First-principles data

Crystal & Case & Method & Remark & Result \\
\hline
Si-rich a-SiN:H with 13 at.% H (Si$_{52}$N$_{56}$H$_{16}$ model) & one Ar atom, most stable site in a single supercell, center 2.22 Å from the nearest unperturbed host atom, shortest guest–host distance d(Ar–H) = 2.39 Å, static & r2SCAN+rVV10 & the glass is a bond-switching model & harmonic wavenumber of the guest with the glass held still (highest mode) 160 cm-1; harmonic wavenumber of the guest with the glass held still (2nd highest mode) 120 cm-1; harmonic wavenumber of the guest with the glass held still (3rd highest mode) 90 cm-1 \\
amorphous Ta3N5 & one N2 molecule, at one cell's lowest site, centred 1.84 Å from the nearest atom of the undisturbed glass, closest contact N to N 2.31 Å, at rest & r2SCAN+rVV10 & a learned potential made the glass; bonds of the glass change; for the intact gas, which may also react with the glass & harmonic wavenumber of the guest with the glass held still (highest mode) 2420 cm-1; harmonic wavenumber of the guest with the glass held still (2nd highest mode) 350 cm-1; harmonic wavenumber of the guest with the glass held still (3rd highest mode) 290 cm-1; harmonic wavenumber of the guest with the glass held still (4th highest mode) 250 cm-1; harmonic wavenumber of the guest with the glass held still (5th highest mode) 200 cm-1; harmonic wavenumber of the guest with the glass held still (6th highest mode) 120 cm-1 \\
amorphous-phase Ta$_{2}$O$_{5}$ & one Ne atom, at one cell's bottleneck, in a ring of 5 Ta and 5 O atoms, centred 1.72 Å from the nearest atom of the undisturbed glass, closest contact Ne to O 2.23 Å, at the transition state & r2SCAN+rVV10 & a learned potential made the glass; the top is approximate, as no saddle converged & harmonic wavenumber of the guest with the glass held still (highest mode) 380 cm-1; harmonic wavenumber of the guest with the glass held still (2nd highest mode) 230 cm-1 \\
amorphous MgSiO3 & one N2 molecule, at one cell's lowest site, centred 2.36 Å from the nearest atom of the undisturbed glass, closest contact N to Mg 2.30 Å, at rest & r2SCAN+rVV10 & a learned potential made the glass & harmonic wavenumber of the guest with the glass held still (highest mode) 2490 cm-1; harmonic wavenumber of the guest with the glass held still (2nd highest mode) 330 cm-1; harmonic wavenumber of the guest with the glass held still (3rd highest mode) 270 cm-1; harmonic wavenumber of the guest with the glass held still (4th highest mode) 170 cm-1; harmonic wavenumber of the guest with the glass held still (5th highest mode) 160 cm-1; harmonic wavenumber of the guest with the glass held still (6th highest mode) 90 cm-1 \\
amorphous-phase GeO$_{2}$ & one H2O molecule, most stable site in a single supercell, center 2.51 Å from the nearest unperturbed host atom, shortest guest–host distance d(H–O) = 1.62 Å, static & r2SCAN+rVV10 & a learned potential made the glass & harmonic wavenumber of the guest with the glass held still (highest mode) 3770 cm-1; harmonic wavenumber of the guest with the glass held still (2nd highest mode) 3140 cm-1; harmonic wavenumber of the guest with the glass held still (3rd highest mode) 1610 cm-1; harmonic wavenumber of the guest with the glass held still (4th highest mode) 840 cm-1; harmonic wavenumber of the guest with the glass held still (5th highest mode) 710 cm-1; harmonic wavenumber of the guest with the glass held still (6th highest mode) 420 cm-1 \\
amorphous-phase Hf$_{2}$Si$_{2}$O$_{5}$N$_{2}$ & one He atom, most stable site in a single supercell, center 2.55 Å from the nearest unperturbed host atom, shortest guest–host distance d(He–O) = 2.59 Å, static & r2SCAN+rVV10 & a learned potential made the glass; a structure isn't fully relaxed & harmonic wavenumber of the guest with the glass held still (highest mode) 340 cm-1; harmonic wavenumber of the guest with the glass held still (2nd highest mode) 180 cm-1; harmonic wavenumber of the guest with the glass held still (3rd highest mode) 180 cm-1 \\
amorphous Sc2O3 & one triplet O2 molecule, at one cell's lowest site, centred 2.09 Å from the nearest atom of the undisturbed glass, closest contact O to O 2.22 Å, at rest & r2SCAN+rVV10 & a learned potential made the glass; the search can miss sites where the gas takes an electron or reacts; the gas is partly an ion, which semilocal DFT favours; some of the gas's spin passes to the glass & harmonic wavenumber of the guest with the glass held still (highest mode) 1120 cm-1; harmonic wavenumber of the guest with the glass held still (2nd highest mode) 410 cm-1; harmonic wavenumber of the guest with the glass held still (3rd highest mode) 350 cm-1; harmonic wavenumber of the guest with the glass held still (4th highest mode) 290 cm-1; harmonic wavenumber of the guest with the glass held still (5th highest mode) 230 cm-1; harmonic wavenumber of the guest with the glass held still (6th highest mode) 200 cm-1 \\
amorphous-phase Na$_{2}$Si$_{2}$O$_{5}$ & one N2 molecule, saddle point at a single cell's diffusion bottleneck, whose center is 0.74 Å from the closest atom of the guest-free glass, closest contact d(N–Na) = 2.34 Å & r2SCAN+rVV10 & a learned potential made the glass; bonds of the glass change; what the saddle joins is unconfirmed; the barrier is only a lower bound for its path; one of the path's saddles is unconfirmed, so the barrier may be too low; a lower path may be missing & harmonic wavenumber of the guest with the glass held still (highest mode) 2460 cm-1; harmonic wavenumber of the guest with the glass held still (2nd highest mode) 260 cm-1; harmonic wavenumber of the guest with the glass held still (3rd highest mode) 230 cm-1; harmonic wavenumber of the guest with the glass held still (4th highest mode) 210 cm-1; harmonic wavenumber of the guest with the glass held still (5th highest mode) 170 cm-1 \\
a-SiOₓ (x = 1.5, Si$_{44}$O$_{66}$ model) & one NH3 molecule, at one cell's bottleneck, in a ring of 10 Si and 4 O atoms, centred 1.7 Å from the nearest atom of the undisturbed glass, closest contact H to O 1.98 Å, at the transition state & r2SCAN+rVV10 & the glass is a bond-switching model; for the intact gas, which may also react with the glass; a lower path may be missing & harmonic wavenumber of the guest with the glass held still (7th highest mode) 830 cm-1; harmonic wavenumber of the guest with the glass held still (8th highest mode) 700 cm-1; harmonic wavenumber of the guest with the glass held still (9th highest mode) 430 cm-1; harmonic wavenumber of the guest with the glass held still (10th highest mode) 320 cm-1; harmonic wavenumber of the guest with the glass held still (11th highest mode) 250 cm-1 \\
non-crystalline SiCN hydrogenated to 21 at.% H (cell formula Si$_{46}$N$_{32}$C$_{26}$H$_{28}$) & one HCl molecule, at one cell's bottleneck, in a ring of 10 Si, 6 C and 4 N atoms, centred 1.77 Å from the nearest atom of the undisturbed glass, closest contact H to H 1.42 Å, at the transition state & r2SCAN+rVV10 & the glass is a bond-switching model; for the intact gas, which may also react with the glass & harmonic wavenumber of the guest with the glass held still (highest mode) 2420 cm-1; harmonic wavenumber of the guest with the glass held still (2nd highest mode) 480 cm-1; harmonic wavenumber of the guest with the glass held still (3rd highest mode) 450 cm-1; harmonic wavenumber of the guest with the glass held still (4th highest mode) 240 cm-1; harmonic wavenumber of the guest with the glass held still (5th highest mode) 110 cm-1 \\
amorphous-phase SnO$_{2}$ & one Ar atom, at one cell's bottleneck, in a ring of 5 Sn and 5 O atoms, centred 1.1 Å from the nearest atom of the undisturbed glass, closest contact Ar to O 2.54 Å, at the transition state & r2SCAN+rVV10 & a learned potential made the glass; bonds of the glass change; a lower path may be missing & harmonic wavenumber of the guest with the glass held still (highest mode) 290 cm-1; harmonic wavenumber of the guest with the glass held still (2nd highest mode) 190 cm-1 \\
amorphous-phase As$_{2}$Se$_{3}$ & one H2O molecule, most stable site in a single supercell, center 2.77 Å from the nearest unperturbed host atom, shortest guest–host distance d(H–Se) = 2.38 Å, static & r2SCAN+rVV10 & a learned potential made the glass & harmonic wavenumber of the guest with the glass held still (highest mode) 3700 cm-1; harmonic wavenumber of the guest with the glass held still (2nd highest mode) 3500 cm-1; harmonic wavenumber of the guest with the glass held still (3rd highest mode) 1550 cm-1; harmonic wavenumber of the guest with the glass held still (4th highest mode) 540 cm-1; harmonic wavenumber of the guest with the glass held still (5th highest mode) 420 cm-1; harmonic wavenumber of the guest with the glass held still (6th highest mode) 260 cm-1 \\
amorphous-phase GeS$_{2}$ & one CO2 molecule, saddle point at a single cell's diffusion bottleneck, whose center is 2.53 Å from the closest atom of the guest-free glass, closest contact d(O–S) = 2.82 Å & r2SCAN+rVV10 & a learned potential made the glass & harmonic wavenumber of the guest with the glass held still (highest mode) 2390 cm-1; harmonic wavenumber of the guest with the glass held still (2nd highest mode) 1350 cm-1; harmonic wavenumber of the guest with the glass held still (3rd highest mode) 620 cm-1; harmonic wavenumber of the guest with the glass held still (4th highest mode) 590 cm-1; harmonic wavenumber of the guest with the glass held still (5th highest mode) 180 cm-1; harmonic wavenumber of the guest with the glass held still (6th highest mode) 160 cm-1 \\
amorphous HfAl2O5 & one triplet O2 molecule, at one cell's bottleneck, in a ring of 6 Al, 1 Hf and 7 O atoms, centred 1.85 Å from the nearest atom of the undisturbed glass, closest contact O to O 2.13 Å, at the transition state & r2SCAN+rVV10 & a learned potential made the glass; bonds of the glass change; the search can miss sites where the gas takes an electron or reacts; for the intact gas, which may also react with the glass; the gas is partly an ion, which semilocal DFT favours; some of the gas's spin passes to the glass; one of the path's saddles is unconfirmed, so the barrier may be too low; a lower path may be missing & harmonic wavenumber of the guest with the glass held still (highest mode) 1170 cm-1; harmonic wavenumber of the guest with the glass held still (2nd highest mode) 450 cm-1; harmonic wavenumber of the guest with the glass held still (3rd highest mode) 330 cm-1; harmonic wavenumber of the guest with the glass held still (4th highest mode) 270 cm-1; harmonic wavenumber of the guest with the glass held still (5th highest mode) 230 cm-1 \\
amorphous GeSe2 & one CH4 molecule, at one cell's bottleneck, in a ring of 10 Ge and 10 Se atoms, centred 2.56 Å from the nearest atom of the undisturbed glass, closest contact H to Se 2.61 Å, at the transition state & r2SCAN+rVV10 & a learned potential made the glass & harmonic wavenumber of the guest with the glass held still (7th highest mode) 1320 cm-1; harmonic wavenumber of the guest with the glass held still (8th highest mode) 1310 cm-1; harmonic wavenumber of the guest with the glass held still (9th highest mode) 1290 cm-1; harmonic wavenumber of the guest with the glass held still (10th highest mode) 410 cm-1; harmonic wavenumber of the guest with the glass held still (11th highest mode) 280 cm-1; harmonic wavenumber of the guest with the glass held still (12th highest mode) 230 cm-1 \\
amorphous-phase ZrSiO$_{4}$ & one H2O molecule, most stable site in a single supercell, center 2.39 Å from the nearest unperturbed host atom, shortest guest–host distance d(H–O) = 2.00 Å, static & r2SCAN+rVV10 & a learned potential made the glass; bonds of the glass change; for the intact gas, which may also react with the glass & harmonic wavenumber of the guest with the glass held still (highest mode) 3750 cm-1; harmonic wavenumber of the guest with the glass held still (2nd highest mode) 3590 cm-1; harmonic wavenumber of the guest with the glass held still (3rd highest mode) 1600 cm-1; harmonic wavenumber of the guest with the glass held still (4th highest mode) 620 cm-1; harmonic wavenumber of the guest with the glass held still (5th highest mode) 520 cm-1; harmonic wavenumber of the guest with the glass held still (6th highest mode) 320 cm-1 \\